2H-CuAlO2 (space group P63/mmc), +1.6% biaxial strain in the (10-10) plane | MACE-MPA-0 (machine-learned potential) | E(ε) − E(0): 6.401 meV atom⁻¹ | average in-plane normal stress (+ tensile, − compressive): 6.006 GPa